First-principles data

reaction Al(Me-amd)I* → Al(Me-amd)* + I* on Al-terminated Ni2Al3(10-11), Me-amd: N,N'-dimethylacetamidinate / rev-vdW-DF2 / stretched Al-I bond length in the TS geometry (bond breaking) 2.82 Å / absolute value of the transition-state imaginary frequency, frozen slab 27 cm^-1 / net adsorbate charge at the transition state from Bader analysis -1.99 e / zero-point energy contribution to the forward activation barrier -0.02 eV